According to ωB97X-D3(BJ), the gas-phase abstraction Ru(dmpd)2 + H → Ru(CH3C(CH2)CHC(CH2)CH2)(dmpd) + H2 (dmpd: 2,4-dimethylpentadienyl) has a Hirshfeld stockholder charge on the first product's ruthenium atom of 0.44 e, a new H-H bond length (product 2) of 0.76 angstrom and an order of the new H–H bond in the second reaction product from Mayer analysis of 1.00.
At the ωB97X-D3(BJ) level, the gas-phase abstraction Ru(EtCp)2 + H → Ru(cyclo[C(CH2CH2)CHCHCHCH])(EtCp) + H2 shows a Hirshfeld stockholder charge on the first product's ruthenium atom of 0.29 e, a new H-H bond length (product 2) of 0.76 angstrom and an order of the new H–H bond in the second reaction product from Mayer analysis of 1.00.
According to ωB97X-D3(BJ), the gas-phase abstraction Ru(EtCp)(dmpd) + OH → Ru(CH3C(CH2)CHC(CH2)CH2)(EtCp) + H2O (dmpd: 2,4-dimethylpentadienyl) has a Hirshfeld stockholder charge on the first product's ruthenium atom of 0.41 e, an O-H distance (new bond, second product) of 0.96 angstrom, a Mayer's bond order for the new oxygen-hydrogen bond in the second-listed product of 1.00 and an O Hirshfeld charge (product 2) of -0.33 e.
At the ωB97X-D3(BJ) level, the gas-phase abstraction Ru(dmpd)2 + CH3 → Ru(CH3C(CH2)CHC(CH2)CH2)(dmpd) + CH4 (dmpd: 2,4-dimethylpentadienyl) shows a Hirshfeld stockholder charge on the first product's ruthenium atom of 0.44 e, a C-H distance (new bond, second product) of 1.10 angstrom, a Mayer's bond order for the new carbon-hydrogen bond in the second-listed product of 1.00 and a C Hirshfeld charge (product 2) of -0.17 e.
According to ωB97X-D3(BJ), the gas-phase abstraction Ru(CH2CHCHCH2)(PhEt) + H → Ru(cyclo[C(CHCH3)CHCHCHCHCH])(CH2CHCHCH2) + H2 (PhEt: ethylbenzene) has a Hirshfeld stockholder charge on the first product's ruthenium atom of 0.33 e, a new H-H bond length (product 2) of 0.76 angstrom and an order of the new H–H bond in the second reaction product from Mayer analysis of 1.00.
At the ωB97X-D3(BJ) level, the gas-phase abstraction Ru(CH2CHCHCH2)(PhEt) + Cl → Ru(cyclo[C(CH2CH2)CHCHCHCHCH])(CH2CHCHCH2) + HCl (PhEt: ethylbenzene) shows a Hirshfeld stockholder charge on the first product's ruthenium atom of 0.32 e, a Cl-H distance (new bond, second product) of 1.28 angstrom, a Mayer's bond order for the new chlorine-hydrogen bond in the second-listed product of 0.99 and a Cl Hirshfeld charge (product 2) of -0.13 e.